DFT results

compound & symmetry & system & theory & remark & energy of adsorption per nitrogen atom from 1/2 N$_2$, negative when bound, neglecting zero-point vibrations [eV] \\
\hline
NbP & I4$_1$md, tetragonal & freestanding (112) thin film (t = 1.09 nm), asymmetric slab of 10 atomic layers, ordered N adlayer (3.4 atoms/nm²) on the Nb-terminated top surface & r2SCAN & not checked against measurements; magnetic here, unlike the bulk, perhaps spuriously & -0.94 \\
Ag & Fm-3m, cubic & freestanding (111) thin film (t = 0.71 nm), thickness: 3 atomic layers, adsorbate: N (ordered, top side only), coverage: 6.9 atoms/nm² & r2SCAN & not checked against measurements; magnetic here, unlike the bulk, perhaps spuriously; the adsorbed layer is unstable against desorbing as molecules & 3.23 \\
Co & P6$_3$/mmc, hexagonal & freestanding (0001) thin film (t = 1.19 nm), thickness: 6 atomic layers, adsorbate: N (ordered, top side only), coverage: 9.6 atoms/nm² & PBEsol & not checked against measurements & -0.33 \\
CuAl$_2$ & I4/mcm, tetragonal & freestanding (100) thin film (t = 1.1 nm), 11 atomic layers, Al termination on both faces, as-cut d$_{12}$ = 1.09 Å to the subsurface Al layer, ordered N overlayer on the top face, coverage 3.5 atoms nm⁻² & RPBE on rescaled r2SCAN geometries & not checked against measurements; partly reconstructed from the ideal cut & -0.71 \\